Simulation summary

LiAgO (lithium silver oxide) (Cmme) by DFT-r2SCAN => m*_DOS,e 1.606 m_e, smallest principal value of the conduction-band effective mass tensor 0.782 m_e, largest principal value of the conduction-band effective mass tensor 2.032 m_e, splitting between the lowest and next conduction bands at the conduction band minimum 1.77 eV, hole density-of-states effective mass 0.92 m_e, minimum eigenvalue of the hole effective-mass tensor 0.457 m_e